Computed values

Compound & Space group & Case & Functional & Surface formation energy [J/m2] \\
\hline
RaSc2Os & P4/nmm & (001) surface & DFT-r2SCAN & 0.27 \\
In$_{2}$TeSe & R3m & (11-20) surface plane & DFT-r2SCAN & 0.51 \\